Computed values

When the monoclinic FeCo$_3$Ni$_2$(100) surface (space group C2/m, monoclinic) (10.4 Å thick layer) is calculated with r2SCAN, the average DOS within approximately ±0.2 eV of the Fermi level is 0.923 states/eV per atom, the spin polarization near E$_F$ is -70.32 % and the largest single-site spin moment (m$_{max}$) is 2.856 μB.

We ran LDA on tetragonal Zr$_8$Ni$_2$AlGa (space group P422, tetragonal) and found that its average DOS within approximately ±0.4 eV of the Fermi level is 1.308 states/eV per atom.